{"formula": "CoReO4", "sg": "C2/m", "xc": "DFT-HSE06", "cell volume per atom [A^3/atom]": 10.6}
{"formula": "Mo2AlC MAX phase", "sg": "P63/mmc", "xc": "DFT-r2SCAN", "minimum anti-site pair energy [eV]": 1.88}
{"formula": "TaW2Co2NiB3", "sg": "#38", "xc": "DFT-r2SCAN", "ΔE_f [eV per atom]": -0.38}
{"formula": "NdCu3Ni4O12", "sg": "#204", "xc": "two-component LDA", "lifetime of delocalized positrons in the perfect lattice [ps]": 116}
{"formula": "MgAuGa", "sg": "#189", "case": "H_i center", "xc": "DFT-r2SCAN", "binding energy E_b of one inserted H atom [eV]": -0.64, "effective volume of one added hydrogen atom [Å3]": 5.6, "difference in total cell magnetic moment (with minus without one interstitial H atom) [μ_B]": 0.00}
{"formula": "RbSc3Ta2W2O16", "sg": "#15", "case": "(100) surface plane", "xc": "DFT-r2SCAN", "electron affinity (semilocal DFT) [eV]": -0.56, "E_vac − E_VBM (semilocal DFT) [eV]": 3.30}
{"formula": "Be3B2N4", "sg": "#186", "xc": "DD-RSH-CAM", "computed E_g [eV]": 5.98}
{"formula": "ZrTi2C3", "sg": "#164", "xc": "r²SCAN+rVV10", "bulk elastic modulus [GPa]": 251}
{"formula": "Zn7Ge(SH)12F4", "sg": "#5", "xc": "DFT-r2SCAN", "computed E_g [eV]": 3.89}
{"formula": "SrNd2Al2O7", "sg": "I4/mmm", "xc": "DFT-HSE06", "volumetric mass density [g cm⁻³]": 6.45, "E_compound − E_competing phases [meV per atom]": -10}
{"formula": "Sr3Ga2O5Cl2", "sg": "#139", "xc": "DFT-HSE06", "ΔE_f [eV per atom]": -2.46}
{"formula": "ScIrTe", "sg": "F-43m", "case": "(110) surface", "xc": "RPBE", "C adsorption energy (RPBE) [eV]": 3.45}
{"formula": "Y2Si3", "sg": "#63", "case": "(010) surface plane", "xc": "DFT-r2SCAN", "γ_surf [J/m^2]": 1.12}
{"formula": "Ti3Ir2AlB4", "sg": "#194", "xc": "DFT-r2SCAN", "volumetric mass density [g cm⁻³]": 8.99, "E_compound − E_competing phases [meV per atom]": 187, "E_coh per atom [eV per atom]": 6.58, "electronic density of states at the Fermi level N(E_F) [per eV per atom]": 0.33}
{"formula": "Mg13In4Al12", "sg": "#217", "xc": "DFT-r2SCAN", "cell volume per atom [A^3/atom]": 20.2}
{"formula": "CaTh(PO4)2 (calcium thorium phosphate)", "sg": "#119", "xc": "DFT-HSE06", "computed smallest valence-to-conduction band separation at the same k-point [eV]": 7.35}